Computed values

Q: What does r2SCAN meta-GGA give for α-Y2Si2O7 (P-1, triclinic)?
A: The C45 is 10.7 GPa, the C46 is 7.0 GPa and the C56 is -4.5 GPa.

Task: estimate the r2SCAN meta-GGA result for monoclinic Ga3V2Ti4 (C2/m, monoclinic).
Answer: Ti 3d projected DOS at the Fermi level (states/eV per Ti atom) 0.98, V 3d projected DOS at the Fermi level (states/eV per V atom) 0.83, Ga 4s projected DOS at the Fermi level (states/eV per Ga atom) 0.015 and Ga 4p projected DOS at the Fermi level (states/eV per Ga atom) 0.14